Task: estimate the PBEsol on HSE06 geometries result for interstitial B in diamond cubic Si in Fd-3m (charge 0, spin 1/2, about Cs symmetry, nucleus: Si with 4 Si at 2.34 to 2.35 Å, 3.48 Å from the atom with the most spin, mean of 2 alike) (remark: this charge is never the stable one; the isotropic part lacks core polarization).
Answer: Si-29 contact hyperfine constant -19.6 MHz and anisotropic HF interaction constant b for ²⁹Si (defined by A∥ = a + 2b) -2.55 MHz

Task: estimate the DFT-r2SCAN result for zinc- and zirconium-codoped wurtzite AlN, with 12.5% and 12.5% of cation sites occupied, respectively (stress-free, one quasi-random Al36Zn6Zr6N48 cell, single domain) (remark: the same calculation in r2SCAN+rVV10 missed its lab check).
Answer: piezoelectric strain coefficient d33 11.2 pm/V, piezoelectric strain coefficient d31 -4.3 pm/V, piezoelectric strain coefficient d15 -2.8 pm/V and effective thin-film piezoelectric constant d33,f, clamped in plane, along c 7.56 pm/V